First-principles data

a free-standing (001) film of 6 cation layers cut from polar orthorhombic (Pca21) ZrO2, polar axis c, 1×2 cell, with 2 × (OH⁻ added on the positive face and H⁺ added on the negative face), doped with 1 Al for Zr and 1 F for O per 53 Å² cell, dopants in the middle layers
functional: r²SCAN+rVV10
remark: not checked against measurements; includes a rearrangement of a face
solution energy per aluminium atom from corundum and HF, releasing monoclinic ZrO2 and H2O: -0.210 eV per Al

a free-standing (-111) film of 6 cation layers cut from monoclinic (P21/c) HfO2, with 2 H2O taken up on each face, doped with 2 Al for Hf and 1 O vacancy per 44 Å² cell, dopants in the second cation layer
functional: r²SCAN on r²SCAN+rVV10 geometries
remark: not checked against measurements
reaction energy for Al doping from corundum with monoclinic HfO2 as the by-product: 1.149 eV per Al